Simulation summary

BaZnF4 (space group Cmc21) by a switching path (energies and Berry phases in r2SCAN+rVV10) -> ideal switching field 17.7 MV/cm
CdBeSe$_2$ (space group Pna2$_1$, No. 33) by a switching path (energies and Berry phases in r2SCAN+rVV10) -> ideal switching field 40.9 MV/cm
CdBeS2 (space group Pna21) by a switching path (energies and Berry phases in r2SCAN) -> ideal switching field 37.5 MV/cm
NaTlS2 (space group Pna21) by a switching path (energies and Berry phases in r2SCAN+rVV10) -> ideal switching field 10.2 MV/cm